Simulation summary

Cu$_2$F$_2$H$_3$KO$_8$P$_2$ (C2/m) by DD-RSH-CAM => theoretical gap between filled and empty levels 8.199 eV, largest spin moment on one atom 0.890 μB
Br$_6$CuZr (C2), neutral zirconium monovacancy, 32 atoms/cell by rVV10 => theoretical gap between filled and empty levels 0.000 eV
post-perovskite GeMgO$_3$, ruthenium atom occupying a germanium lattice site, 1 of 6 replaced by AK13 => theoretical gap between filled and empty levels 0.993 eV
RbKAuSb (Amm2), Si substituting for Sb (10-fold site), 1 in 8 by HSE06 => theoretical gap between filled and empty levels 0.735 eV, net spin moment of the cell 1 μB, largest spin moment on one atom 0.206 μB
CrCuO$_2$ (C2/m), neutral hydrogen in an interstitial position, 32 atoms/cell by HSE06 => theoretical gap between filled and empty levels 1.409 eV, net spin moment of the cell 1 μB, largest spin moment on one atom 2.853 μB
CdSnAs2 (P-4m2) by vdW-DF3-opt2 => theoretical gap between filled and empty levels 0.000 eV
Mg$_2$O$_4$Si (P-3m1), manganese atom occupying a silicon lattice site, 1 of 6 replaced by PBEsol+SOC => theoretical gap between filled and empty levels 0.652 eV
YScN2 (R3m), neutral N interstitial, 48-atom cell by HSE06 => theoretical gap between filled and empty levels 0.000 eV, net spin moment of the cell 1 μB
STe$_3$Zn$_4$ (P3m1), gold atom occupying a zinc lattice site (site 4 of 4), 1 of 16 replaced by DD-r2SCANH => theoretical gap between filled and empty levels 0.000 eV
Ga$_5$InP$_3$Sb$_3$ (P1), neutral antimony-on-gallium antisite defect (site 2 of 5), 24 atoms/cell by r²SCAN => theoretical gap between filled and empty levels 0.000 eV
SiO2 (P1), Nb substituting for Si (site 2 of 4), 12.5% Nb by GW (G0W0 from r2SCAN) => theoretical gap between filled and empty levels 4.333 eV
TaCoCuAl (F-43m) by PBEsol => theoretical gap between filled and empty levels 0.024 eV